Calculated properties

According to r²SCAN molecular dynamics, the recoil ejection of N from the surface of initially adsorbate-free Cu(111) slab with N added at an areal density of 18.2 nm⁻² (outward normal impulse on an outermost nitrogen atom bound to the surface via 4 copper neighbors, recoil energy 6.513 eV, one trajectory in a 0.66 nm² simulation cell at 0 K) has a rise of the N (at 76.19 fs) of 3.52 Å.
According to r²SCAN molecular dynamics, the recoil ejection of N from the surface of AlN(0001) with OH on three in four of the top Al atoms and H2O on the rest (single trajectory, N bonded to 4 Al atoms of the slab and 2.87 Å lower than the highest atom, given 16.32 eV of kinetic energy along the outward normal, 1.00 nm² supercell, T = 0 K) has a rise of the N (at 41.99 fs) of 3.51 Å, a rise of the N (at 52.49 fs) of 4.03 Å, a rise of the N (at 62.86 fs) of 4.52 Å, a rise of the N (at 74.76 fs) of 5.06 Å and a rise of the N (at 85.64 fs) of 5.55 Å.